First-principles data

Q: What does GGA-PBE give for hexagonal Pd₆SiGe₂ in P6̄ (remark: doubtful: it includes the strain energy of another functional's geometry)?
A: The alloy formation enthalpy from the P6̄2m parent compounds Pd₂Si and Pd₂Ge is 5.129 meV/atom.